Computed values

Q: What does r²SCAN+rVV10 give for Mg2Ga2Se2S3 in P-3m1?
A: The bulk modulus is 43 GPa.

Q: What does r²SCAN+rVV10 shifted to the HSE06 gap give for C12H8AgF6N6P in P-1?
A: The onset of direct absorption at 10 per μm is 1.62 eV and the efficiency of an ideal solar cell 0.5 μm thick by direct absorption is 19.8 %.

Q: What does r2SCAN give for cubic PaZnF6 in Fm-3m, #225?
A: The energy above hull is 54 meV/atom, the cohesive energy is 5.15 eV/atom, the density is 4.54 g/cm³ and the formation energy with spin-orbit coupling is -3.511 eV/atom.

Q: What does HSE06 give for rhombohedral FeSnF6·6H2O in R-3, #148?
A: The calculated least direct gap is 2.62 eV and the calculated band gap with spin-orbit coupling is 2.59 eV.

Q: What does r²SCAN+U give for Ba3CrSn2O9 in C2/m?
A: The electrons per atom (filled shells, Ba 5p) is 5.9, the band centre from the valence band top (filled shells, Ba 5p) is -10.40 eV, the electrons per atom (filled shells, Cr 3d) is 4.0, the band centre from the valence band top (filled shells, Cr 3d) is -2.91 eV, the electrons per atom (filled shells, Sn 5s) is 0.6 and the band centre from the valence band top (filled shells, Sn 5s) is -7.02 eV.

Task: estimate the r²SCAN+rVV10 shifted to the HSE06 gap result for orthorhombic (H3O)Cl·5H2O in Pbcm, #57.
Answer: refractive index at long wavelengths 1.49, electronic permittivity 2.21, refractive index at 589 nm 1.50, birefringence at long wavelengths 0.046, birefringence at 589 nm 0.048 and Abbe number 67

Q: What does r²SCAN+rVV10 give for monoclinic Y4GeTe2Se in P2/m, #10?
A: The interband ε2 (3 eV) is 6.3 and the interband ε2 (5 eV) is 9.3.

Q: What does r²SCAN+rVV10 give for C12H12CoN2O6V2 in P-1?
A: The gap slope with pressure is -27.2 meV/GPa, the calculated gap slope with log volume is 0.42 eV, the calculated least direct gap slope with log volume is 0.40 eV, the log moment slope with log volume is 0.02 and the hydrostatic bulk modulus is 15.4 GPa.

Task: estimate the r2SCAN result for triclinic RuCr2Se4 in P-1, #2.
Answer: magnetic moment 0.00 μB/atom

Task: estimate the HSE06 result for monoclinic VRbBrCl4 in C2/m, #12.
Answer: sizes of the largest moments within atomic spheres (V) 0.92 μB

Q: What does HSE06 give for K3Mn2Cl7 in I4/mmm?
A: The calculated band gap is 5.46 eV.

Task: estimate the r²SCAN+rVV10 result for triclinic C10H14CoN8O2 in P-1, #2.
Answer: electron mass (at 6° from b) 39 m_e

Task: estimate the r²SCAN shifted to the HSE06 gap result for orthorhombic AgY2NaS4 in Imma, #74.
Answer: refractive index at 589 nm (along a) 2.49, refractive index at 589 nm (along b) 2.48 and refractive index at 589 nm (along c) 2.48

Q: What does r2SCAN give for Ca2Ni4SnGe3 in P-4m2?
A: The states at the Fermi level is 0.51 per eV per atom.

Q: What does r²SCAN+rVV10 give for monoclinic Pu2NpCs2S6 in C2/m, #12?
A: The field gradient Vzz (Cs) is -12.4 ×10²¹ V/m², the field gradient's asymmetry (Cs) is 0.06, the quadrupole coupling size (Cs) is 1.03 MHz and the highest NQR line (Cs) is 0.220 MHz.

Task: estimate the r2SCAN result for orthorhombic Mg2GeSiN4 in Pmn21, #31.
Answer: electrons per atom (filled shells, N 2p) 4.7 and band centre from the valence band top (filled shells, N 2p) -2.68 eV